Computed values

orthorhombic BeCd2O3 (110) surface (space group #36), 15.0 Å thick film
functional: SG4
CBM depth below vacuum: 4.79 eV

monoclinic CuAlSTe (010) surface (space group #9), 11.9 Å thick film
functional: HSE03
CBM depth below vacuum: 3.82 eV

rhombohedral KNCO (11-20) surface (space group #160), 8.3 Å thick film
functional: PBEsol
CBM depth below vacuum: 1.36 eV

cubic Ba2MgH6 (111) surface (space group #225), 4.6 Å thick film
functional: HSE06
CBM depth below vacuum: 0.73 eV

trigonal In3GaAs4 (11-20) surface (space group #156), 10.5 Å thick film
functional: r2SCAN+D4
CBM depth below vacuum: 4.01 eV

BaSrSeTe (space group R3m), (11-20) surface, 4.6 Å film
functional: HSE06
CBM depth below vacuum: 1.87 eV

KHg2AlS4 (space group I222), (100) surface, 12.8 Å film
functional: r2SCAN+D3(BJ)-ATM
CBM depth below vacuum: 4.05 eV

rhombohedral CdZn4S2Se3 (11-20) surface (space group #160), 6.0 Å thick film
functional: r2SCAN
CBM depth below vacuum: 3.63 eV